Within DFT-PBE, trigonal platinic oxide (PtO2) (space group P-3m1, #164) is found to have an atomic volume of 14.7 Å3/atom.